[PET-MAD-S 1.6+D3(BJ) (machine-learned potential)] Cu₂TeI₆ [R3̄]: energy of formation = -0.4 eV/atom
[MS2] ZnNiPdLa [R3m] (remark: doubtful: it includes the strain energy of another functional's geometry): energy of formation = -0.5 eV/atom
[MACE-MPA-0 (machine-learned potential)] ordered SrAl₀.₅In₁.₅ [Cm]: energy of formation = -0.4 eV/atom
[r2SCAN+rVV10] CoFBr [P2₁/m]: energy of formation = -1.5 eV/atom
[LDA] Y₂SbO₂ [I4/mmm]: energy of formation = -3.0 eV/atom
[PET-MAD-S 1.6 (machine-learned potential)] Ti₅HfC₃N₃ [P4mm]: energy of formation = -1.5 eV/atom
[GGA-PBEsol] Zn₅HgS₃Te₃ [P3m1]: energy of formation = -0.4 eV/atom
[MS-B86bl] Ni2CuIn [Pmmm]: energy of formation = 0.0 eV/atom
[r2SCAN+D3(BJ)] CdRbKFCl₃ [Imm2]: energy of formation = -2.2 eV/atom
[r²SCAN] B₆SbP₅ [P31m]: energy of formation = -0.3 eV/atom
[HSE] Cu₃Ca₂ [Immm] (remark: doubtful: it includes the strain energy of another functional's geometry): energy of formation = -0.1 eV/atom
[RPA@r2SCAN] Cd₂La [P6/mmm] (remark: doubtful: it includes the strain energy of another functional's geometry): energy of formation = -0.4 eV/atom
[SCAN] BiLuBa₂O₆ [Fm3̄m] (remark: doubtful: it includes the strain energy of another functional's geometry): energy of formation = -2.7 eV/atom
[r2SCAN+SOC] Ag₄PtCu [C2/m]: energy of formation = 0.0 eV/atom
[TPSS] Ba2Zn2SnAs [P-6m2] (remark: doubtful: it includes the strain energy of another functional's geometry): energy of formation = -0.6 eV/atom
[LDA] ZnYAsS [R3̄m] (remark: doubtful: it includes the strain energy of another functional's geometry): energy of formation = -1.2 eV/atom
[HSE] CdPb₆S₇ [I4/mmm]: energy of formation = -0.6 eV/atom
[LAK] Pd3In2 [I4/mmm] (remark: doubtful: it includes the strain energy of another functional's geometry): energy of formation = -0.5 eV/atom
[r2SCAN+D3(BJ)-ATM] K4BeP2 [R-3m]: energy of formation = -0.5 eV/atom
[PET-OMat-S (machine-learned potential)] AuSH [P1̄] (remark: doubtful: it includes the strain energy of another functional's geometry): energy of formation = -0.1 eV/atom
[HSE] WMoSi3C5 [R3m]: energy of formation = 0.2 eV/atom
[GGA-PBEsol] NbHf₃CN₃ [I4mm]: energy of formation = -1.5 eV/atom
[optB88-vdW] Ga₂MgO₄ [Cmcm] (remark: doubtful: it includes the strain energy of another functional's geometry): energy of formation = -2.3 eV/atom
[PET-OMat-S+D3(BJ) (machine-learned potential)] AlTe [R3̄m]: energy of formation = -0.3 eV/atom